{"formula": "BGaP2", "sg": "R3m, #160", "xc": "GW (G0W0@PBE)", "computed lowest direct bandgap [eV]": 2.030}